Calculated properties

Y-Au-Ga-Al compound YAu2GaAl (space group P4/nmm); r2SCAN; reflectivity at 589 nm: 53.30 %; index of refraction n for 589 nm light: 2.000; imaginary refractive index (193 nm): 2.116
TiP-type HfAs (space group P6_3/mmc), +3% biaxial strain in the (0001) plane, other dimensions held; PBEsol; reflectivity at 589 nm: 46.88 %; index of refraction n for 589 nm light: 2.696; imaginary refractive index (589 nm): 2.577; index of refraction n for 193 nm light: 1.757; imaginary refractive index (193 nm): 2.460
calcium cobalt oxide Ca3CoO6 (space group Fm-3m); r2SCAN; reflectivity at 589 nm: 8.630 %; index of refraction n for 589 nm light: 1.818; imaginary refractive index (589 nm): 0.133; index of refraction n for 193 nm light: 1.721; imaginary refractive index (193 nm): 0.909
W-Mo-Mn compound W3MoMn8 (space group P3m1); OFR2; reflectivity at 589 nm: 63.28 %; index of refraction n for 589 nm light: 3.135; imaginary refractive index (589 nm): 4.129; index of refraction n for 193 nm light: 1.006; imaginary refractive index (193 nm): 2.735
Nb-Co-Al compound NbCo3Al2 (space group P4/mmm); LDA; reflectivity at 589 nm: 57.38 %; index of refraction n for 589 nm light: 3.246; imaginary refractive index (589 nm): 3.526; index of refraction n for 193 nm light: 1.637; imaginary refractive index (193 nm): 2.253
Re-Co-Ni compound Re6CoNi (space group P-6m2); PBEsol; reflectivity at 589 nm: 65.62 %; index of refraction n for 193 nm light: 1.211
Pt-Ni-Al compound Pt2NiAl3 (space group P-4m2); PBEsol; reflectivity at 589 nm: 64.65 %; index of refraction n for 589 nm light: 2.402; imaginary refractive index (589 nm): 3.950; index of refraction n for 193 nm light: 1.015; imaginary refractive index (193 nm): 1.821
ScAl2C6 (space group P6/mmm), on the lattice of ScAl2B6; PBEsol; reflectivity at 589 nm: 74.95 %; index of refraction n for 589 nm light: 2.593; imaginary refractive index (589 nm): 5.338; index of refraction n for 193 nm light: 1.436; imaginary refractive index (193 nm): 2.200
palladium copper boride Pd6Cu2B (space group Fm-3m), +1% biaxial strain in the (001) plane; r2SCAN; reflectivity at 589 nm: 62.11 %; index of refraction n for 589 nm light: 2.205; imaginary refractive index (589 nm): 3.607; index of refraction n for 193 nm light: 1.450; imaginary refractive index (193 nm): 1.473
WNi7 (space group P-6m2); r2SCAN; reflectivity at 589 nm: 64.24 %; index of refraction n for 589 nm light: 3.981; imaginary refractive index (589 nm): 4.441; index of refraction n for 193 nm light: 1.147; imaginary refractive index (193 nm): 1.794
strontium oxide SrO (space group P6_3/mmc), +2% biaxial strain in the (11-20) plane, other dimensions held; TASK; reflectivity at 589 nm: 7.822 %; index of refraction n for 589 nm light: 1.776; imaginary refractive index (589 nm): 0.000; index of refraction n for 193 nm light: 2.176; imaginary refractive index (193 nm): 0.251 [experiment: unstrained SrO (Fm-3m): refractive index = 1.87 (average index)]
gold silver telluride AuAg2Te2 (space group C2/m); mBEEF; reflectivity at 589 nm: 55.40 %; index of refraction n for 589 nm light: 2.827; imaginary refractive index (589 nm): 3.272; index of refraction n for 193 nm light: 1.237; imaginary refractive index (193 nm): 1.788